Crystal, Symmetry, Case, Theory, Remark, Result
interstitial H in amorphous In-Ga-Sn-Zn oxide (In:Ga:Sn:Zn = 2:1:1:2), -, realization no. 6 of the 145-atom cell, DFT-r2SCAN, "a learned potential made the glass; the activation energy is too high, to judge by measurements on In-Ga-Zn oxides", long-range Em from the lowest-energy site in the +1 charge state 1.55 eV
"SiH3CH3* → SiH2CH3* + H* on Mo3Si(110), Si-terminated, 3.7 PF3 nm⁻² precoverage", -, surface cell area 1.35 nm², harmonic transition-state theory on optB88-vdW//rev-vdW-DF2, "the same calculation in rev-vdW-DF2 missed its lab check on clean surfaces' barriers; the saddle has no imaginary mode on a rigid slab; the layer rearranges into a higher form than its reference, and a lower one may exist", "log10 γ (reaction probability per gas-phase collision with the surface, no blocking by the layer, 300 °C) 0.0"
In-Ga-O in the amorphous phase (In:Ga at. ratio 2:1), -, "In atom (bonded to 6 O; to 7 O without the defect; 2.50 Å from the defect) at interstitial H (charge -1; as a hydroxyl; nearest metals In at 2.4 Å, In at 2.5 Å, In at 2.5 Å, In at 2.6 Å and Ga at 3.0 Å)", DFT-r2SCAN, "not checked against measurements; a learned potential made the glass; metals trap two of the electrons, and in HSE06 such forms are almost never as stable as charge +1; includes a lasting rearrangement of the glass; without the cell's charged background, about 0.2 eV higher per unit of positive charge; with the core hole its sign may differ", initial-state contribution to the In 1s binding energy shift from the average over In atoms in the defect-free film -0.03 eV; initial-state indium 1s core-electron binding energy minus that of the same atom without the defect -0.07 eV
theta-Al2O3, C2/m, "Mo migration by the interstitial mechanism, path: the lowest for long-range travel along one line, charge +2", DFT-HSE06, a rival form or path lies close; the supercell may bias an open shell's anisotropy; not checked against measurements, slope of migration energy vs. tensile biaxial strain in the (001) plane -429 meV/%; strain coefficient of the migration energy under uniaxial tension along [100] -145 meV/%
bare GaAs(110), -, "etch step *GaCl + HCl(g) → *GaCl-Cl + H (on 1 As), where Cl is shared with Ga (HCl splitting its H-Cl bond; once the site has reacted with 1 HCl), 1.35 nm² cell", r2SCAN+rVV10, not checked against measurements; a barrierless path may exist; a higher saddle may lie on the way; a lower path may exist; the molecule first splits at other atoms; the saddle covers only a later part of the step; the saddle covers only part of the step, reverse barrier height 0.13 eV
Al(CH3) adsorbate on the IrAl(110) slab with mixed Al–Ir termination and a pre-existing Al adlayer of 9.8 atoms/nm², -, surface cell area 1.02 nm², rev-vdW-DF2, an adsorbed state may be short-lived; the search may have missed a lower arrangement of the layer, minimum adsorbate–surface Al–Ir distance 2.46 Å; nearest-neighbour distance from adsorbate Al to surface Al 2.69 Å; Al-C bond length of the adsorbed species 1.98 Å; maximum C-H bond length within the adsorbate 1.11 Å
a free-standing (011) film of 8 cation layers cut from polar orthorhombic (Pca21) Hf0.5Zr0.5O2, -, "polar axis c, Hf and Zr in alternate planes, with 5 H2O taken up on each face per 37 Å² cell", one-shot HSE06 on r2SCAN+rVV10 orbitals and geometries, not checked against measurements; the bare film is only metastable; some molecules are loosely bound and turn easily; sensitive to the arrangement of H, "ionization potential change ΔI compared with the bare slab (bulk valence band top to vacuum level, both faces averaged) 0.25 eV"
diffusion of the interstitial H along the coincidence interface of IrAl(110) with O-terminated α-quartz SiO2(0001), -, "periodic interface cell with 10:6 surface cells, 0° between the lattices, SiO2 strain 1.4% × -0.6%", DFT-PBEsol, the same calculation in r2SCAN missed its lab check; an idealized interface, segregation energy relative to the same defect in bulk IrAl (negative = favourable) -2.48 eV
Mo(110) (clean surface), -, "C atom (bonded to H, 2 C and Mo; one of 4 alike) of intact adsorbed Mo(C6H6)2, adsorption density 0.89 nm⁻²", PBEsol ΔSCF on r2SCAN+rVV10 geometries, "not checked against measurements; partly dissociated, with a bond stretched by over 18%", "core-level C 1s binding-energy shift (relative to C bonded to H, 2 C and Mo in gaseous Mo(C6H6)2, after adding the adsorbate-free surface's work function) -1.20 eV"
decomposition of surface-bound IrCl3 to surface-bound IrCl2 and Cl on Ir(111) with 15.5 coadsorbed Zn atoms per nm², -, surface cell area 1.03 nm², optB88-vdW//rev-vdW-DF2, the same calculation in rev-vdW-DF2 missed its lab check on clean surfaces' barriers; it may split as it lands, "intrinsic activation energy of the surface step, from the adsorbed reactant 0.13 eV"
amorphous InGaZnO4 of low density (5.24 g/cm³), -, "In atom (bonded to 4 O; 3.73 Å from the defect) at an O vacancy with one H 4.2 Å away (charge -1; as H on metal; the missing O was bonded to 2 In and 1 Zn; the metals nearest to the vacant site are In at 1.6 Å, In at 1.8 Å, Zn at 2.2 Å, Zn at 2.6 Å and In at 3.4 Å)", DFT-r2SCAN, "such values missed their lab check, which had only other elements; a learned potential made the glass; metals trap two of the electrons, and in HSE06 such forms are almost never as stable as charge +1", quadrupole coupling constant C_Q of ¹¹⁵In 267 MHz; η (EFG) 0.70
Al(N(CH3)2)I2 adsorbed on Al-terminated D023-ZrAl3(110), -, -, rev-vdW-DF2, "this method missed its lab check; some starts fell apart, so it may be short-lived", "energy of adsorption (negative = exothermic) -2.84 eV; formation energy with Al(s), CH4(g), NH3(g), HI(g) and H2(g) as reference species -3.17 eV"